Calculated properties

- La2N2S in #15: DFT (r2SCAN) u_rms(La) along a at 298 K 0.076 Å, r.m.s. amplitude of vibration of lanthanum parallel to the b axis at 298 K 0.077 Å, La c-axis RMS displacement at 298 K 0.074 Å, u_rms(N) along a at 298 K 0.091 Å, r.m.s. amplitude of vibration of nitrogen parallel to the b axis at 298 K 0.086 Å, N c-axis RMS displacement at 298 K 0.085 Å
- Ba3AlO5 in I4/mcm: DFT (r2SCAN) (remark: has imaginary modes) phonon ω_min (imaginary modes negative) -184 cm^-1